Benchmark for Hf2Ir (Fd-3m)

Lattice constant a: calculated: r2SCAN 12.35 Å | measured: 12.352 Å (Ti2Ni type)